Computed values

We ran r2SCAN+rVV10 on CsRa2I5 (Immm) and found that its effective mass of electrons is 0.67 m_0.

When Ca4Si3O9(OH)2 (Ama2) is calculated with r²SCAN, the effective mass of electrons is 0.52 m_0.

When K3Mo2Cl9 (P6_3/m) is calculated with r2SCAN+U+rVV10, the effective mass of electrons is 2.80 m_0.

When LiCuPa2S5 (Cmc2_1) is calculated with r²SCAN, the effective mass of electrons is 1.20 m_0.

We ran r2SCAN+rVV10 on Ba8Sb5Cl (I-4) and found that its effective mass of electrons is 0.59 m_0.

When Ta4Co5Sb5 (I-4) is calculated with r²SCAN, the effective mass of electrons is 1.70 m_0.

When Cu2NiTi3(PO4)6 (P1) is calculated with r2SCAN+U, the effective mass of electrons is 10.00 m_0.

When C4H22Cl3O10Pr (P-1) is calculated with r2SCAN+rVV10, the effective mass of electrons is 0.67 m_0.